formula, space group, case, method, remark, result, lab value
Ta6Nb, "R-3, #148", -, HSEsol, -, electronic density of states near the Fermi level (within about 0.2 eV) 1.056 states/eV per atom, -
Ag2CdGeSeSTe2, "Cm, #8", -, MACE-MPA-0 (machine-learned potential), -, min. optical phonon freq. at Γ (imag. as negative) 30.68 cm^-1, -
TiIr5, "Cmmm, #65", -, HSE03, -, electronic density of states near the Fermi level (within about 0.2 eV) 0.668 states/eV per atom, -
ordered LaTa0.5Nb1.5Au2, "C222, #21", same cell size and shape as La2TaNb3Ir4, r²SCAN, without LO-TO splitting, highest phonon wavenumber at q = 0 (without LO–TO splitting) 245 cm^-1, -
Ba2AgAs, Fm-3m, -, r²SCAN, -, average volume per atom 32 A^3/atom, -
ordered Ta0.5Nb0.5P, "Pmm2, #25", -0.75% (010) biaxial strain, r2SCAN+rVV10+SOC, -, electronic density of states near the Fermi level (within about 0.2 eV) 0.089 states/eV per atom; strain energy 1.951 meV/atom; average in-plane stress (tensile positive) -2.655 GPa, -
tetragonal BaMoO4, -, -, HSE06+BSE, -, Eb^exc of the direct-exciton ground state 2.029 eV; optical gap (lowest bright exciton) 3.882 eV; real part of the complex refractive index at 589 nm with excitonic effects 1.949, -
Sc2O3, R-3, -, r²SCAN, -, "min. optical phonon freq. at Γ (imag. as negative) 195.0 cm^-1; κl,avg (300 K) 11.71 W/(m K); phonon thermal conductivity perpendicular to the c-axis at room temperature 13.34 W/(m K); lattice contribution to the c-axis thermal conductivity at room temperature 8.460 W/(m K); average κL at room temperature (isotopically pure) 11.71 W/(m K)", "Sc2O3 (Ia-3): thermal conductivity = 16.5 W/(m K) (single crystal); Sc2O3 (bixbyite, Ia-3): thermal conductivity = 17 W/(m K) (298 K)"
Mn2OsSn, "F-43m, #216", -, PET-OMat-S (machine-learned potential), -, ΔHf 0.2 eV/atom, -
Hf2V, P4/nmm, -, PBEsol, -, electronic density of states near the Fermi level (within about 0.4 eV) 1.263 states/eV per atom, -
LaIrGe3, "I4mm, #107", -, HSE06, without LO-TO splitting, highest phonon wavenumber at q = 0 (without LO–TO splitting) 259 cm^-1, -
ordered Mg0.75Cd0.25S, "Cmmm, #65", -, r2SCAN-L, -, computed band-gap energy 2.1 eV, -
CaAuAl4Ge2, "R-3m, #166", -, PBEsol, without LO-TO splitting, highest phonon wavenumber at q = 0 (without LO–TO splitting) 310 cm^-1, -
Mg2HgZnTe4, P3m1, -, PBEsol+D3(BJ), -, ΔHf -0.4 eV/atom, -
B2NP, "Pmn21, #31", -, PBEsol, -, shear sound speed (polycrystalline) 7.965 km s⁻¹; elastic Debye temperature θD 1274 K, -
NbWMo2, "F-43m, #216", -, RPA@r2SCAN, -, ΔHf -0.1 eV/atom, -